Simulation summary

Within PET-OMat-S (machine-learned potential), Ti2N (Pmmn, No. 59) (remark: without LO-TO splitting) is found to have a highest-frequency Γ mode without LO–TO splitting of 598 cm^-1.